First-principles data

At the DFT (PBEsol) level, low-temperature Li$_3$AsO$_4$ (+2.4% axial strain in the [001] direction) shows a longest distance from As to its first shell of neighbours of 1.726 Å and a mean transverse strain of -0.503 %.
According to DFT-LDA, orthorhombic Ga$_2$In$_3$P$_3$As$_2$ (Imm2) (under biaxial strain of -1.5% in the (010) plane) has a longest distance from As to its first shell of neighbours of 2.566 Å and a strain normal to the (010) plane of 1.069 %.
At the DFT (PBEsol) level, orthorhombic Al$_2$GaAsSb$_2$ (Imm2) (at a pressure of 6 GPa) shows a longest distance from As to its first shell of neighbours of 2.434 Å and a change in volume of -8.218 %.
According to DFT (PBEsol), InAlPAs (Pmm2) (-0.5% uniaxial strain along [001]) has a longest distance from As to its first shell of neighbours of 2.599 Å and a mean transverse strain of 0.173 %.
According to DFT (PBEsol), orthorhombic CuAsF$_4$ (Cmmm) (at a pressure of 3 GPa) has a longest distance from As to its first shell of neighbours of 2.146 Å and a change in volume of -3.742 %.
At the DFT (PBEsol) level, orthorhombic CdMg$_2$AsP (Pmm2) (-2.4% axial strain in the [010] direction) shows a longest distance from As to its first shell of neighbours of 2.763 Å and a mean transverse strain of 0.627 %.
At the DFT (PBEsol) level, In2Al2BAs5 (Cm) (-2% biaxial strain in the (001) plane) shows a longest distance from As to its first shell of neighbours of 2.623 Å and a strain normal to the (001) plane of 1.767 %.
According to rev-vdW-DF2, monoclinic AlB$_5$As$_6$ (Pm) (under biaxial strain of +1% in the (100) plane) has a longest distance from As to its first shell of neighbours of 2.395 Å and a strain normal to the (100) plane of -0.387 %.
At the DFT (r2SCAN) level, orthorhombic Al$_3$InP$_2$As$_2$ (Pmm2) (-0.8% axial strain in the [100] direction) shows a longest distance from As to its first shell of neighbours of 2.592 Å and a mean transverse strain of 0.201 %.
At the DFT (PBE) level, monoclinic Co$_2$SbAsS$_2$ (P2$_1$) (under biaxial strain of -1.6% in the (001) plane) shows a longest distance from As to its first shell of neighbours of 2.394 Å and a strain normal to the (001) plane of 0.609 %.
At the DFT (r2SCAN) level, monoclinic SbNb$_2$AsO$_{10}$ (Pm) (under biaxial strain of +2.4% in the (001) plane) shows a longest distance from As to its first shell of neighbours of 2.184 Å and a strain normal to the (001) plane of -1.020 %.
According to DFT (PBE), In2Ga3N2As3 (Imm2) (+1% uniaxial strain along [100]) has a longest distance from As to its first shell of neighbours of 2.607 Å and a mean transverse strain of -0.299 %.
At the DFT (r2SCAN) level, GaB5As6 (Pmm2) (-2% uniaxial strain along [001]) shows a longest distance from As to its first shell of neighbours of 2.312 Å and a mean transverse strain of 0.456 %.
According to DFT (PBE), orthorhombic GaIn$_7$P$_4$As$_4$ (Pmm2) has a longest distance from As to its first shell of neighbours of 2.666 Å.
According to DFT (PBEsol), monoclinic Ga$_2$Al$_7$P$_3$As$_6$ (Cm) (-1.5% axial strain in the [100] direction) has a longest distance from As to its first shell of neighbours of 2.455 Å and a mean transverse strain of 0.390 %.
According to DFT (PBE), monoclinic Ga$_2$PAs (Cm) (under biaxial strain of +4.5% in the (001) plane) has a longest distance from As to its first shell of neighbours of 2.558 Å and a strain normal to the (001) plane of -2.846 %.
At the DFT (PBE) level, orthorhombic Ta$_2$AsP (Imm2) (+1.5% axial strain in the [100] direction) shows a longest distance from As to its first shell of neighbours of 2.623 Å and a mean transverse strain of -0.464 %.
At the DFT (r2SCAN) level, monoclinic Nb$_2$AsP (Pc) (-0.5% axial strain in the [100] direction) shows a longest distance from As to its first shell of neighbours of 2.607 Å and a mean transverse strain of 0.109 %.
According to DFT (PBE), orthorhombic Mn$_2$PAs (Pmc2$_1$) (under biaxial strain of -0.75% in the (001) plane) has a longest distance from As to its first shell of neighbours of 2.436 Å and a strain normal to the (001) plane of 0.508 %.
At the DFT-LDA level, orthorhombic AlIn$_2$As$_2$Sb (Imm2) (-2% axial strain in the [001] direction) shows a longest distance from As to its first shell of neighbours of 2.623 Å and a mean transverse strain of 0.713 %.
According to DFT (PBEsol), orthorhombic Al$_5$GaAs$_6$ (Pmm2) (-1% axial strain in the [010] direction) has a longest distance from As to its first shell of neighbours of 2.458 Å and a mean transverse strain of 0.253 %.
At the DFT (PBEsol) level, monoclinic Ga$_2$In$_4$PAs$_5$ (C2) (under biaxial strain of -0.75% in the (001) plane) shows a longest distance from As to its first shell of neighbours of 2.616 Å and a strain normal to the (001) plane of 0.821 %.
According to DFT (r2SCAN), orthorhombic Ga$_4$As$_3$Bi (Pmm2) (under biaxial strain of -1.5% in the (001) plane) has a longest distance from As to its first shell of neighbours of 2.481 Å and a strain normal to the (001) plane of 1.270 %.
At the r²SCAN+D3(BJ) level, orthorhombic AsSI (Pnma) (under biaxial strain of -2% in the (001) plane) shows a longest distance from As to its first shell of neighbours of 2.533 Å and a strain normal to the (001) plane of 1.481 %.
At the DFT (r2SCAN) level, triclinic Ga$_5$In$_2$As$_7$ (P1) (under biaxial strain of +2.4% in the (100) plane) shows a longest distance from As to its first shell of neighbours of 2.663 Å and a strain normal to the (100) plane of -1.382 %.
According to DFT (PBEsol), monoclinic In$_7$N$_2$P$_3$As$_2$ (Cm) (under biaxial strain of -1.5% in the (010) plane) has a longest distance from As to its first shell of neighbours of 2.614 Å and a strain normal to the (010) plane of 1.214 %.
According to DFT (PBEsol), ThCr2Si2-type BaPd2As2 (I4/mmm) (remark: doubtful) has a longest distance from As to its first shell of neighbours of 2.726 Å.
At the r²SCAN+D3(BJ) level, rhombohedral AsI$_3$ (R-3) (at a pressure of 2 GPa) (remark: doubtful) shows a longest distance from As to its first shell of neighbours of 2.907 Å.
At the DFT (PBE) level, orthorhombic AlIn$_2$AsSb$_2$ (Imm2) (under biaxial strain of -4.5% in the (001) plane) shows a longest distance from As to its first shell of neighbours of 2.676 Å and a strain normal to the (001) plane of 4.530 %.
According to DFT (PBE), monoclinic Ga$_6$PNAs$_3$Sb (Cm) (under biaxial strain of +1% in the (010) plane) has a longest distance from As to its first shell of neighbours of 2.495 Å and a strain normal to the (010) plane of -0.618 %.
At the DFT (PBEsol) level, orthorhombic BAlAsSb (Pmm2) (+1% axial strain in the [010] direction) shows a longest distance from As to its first shell of neighbours of 2.438 Å and a mean transverse strain of -0.210 %.
At the rev-vdW-DF2 level, monoclinic MoMnAs$_2$Cl$_2$ (Cm) (under biaxial strain of +0.8% in the (001) plane) shows a longest distance from As to its first shell of neighbours of 2.576 Å and a strain normal to the (001) plane of -1.714 %.